formula  space group  functional  remark  DOS near EF (about ±0.2 eV) [states/eV per atom]
WZrSe₄  P6̄m2  LDA  doubtful  0.213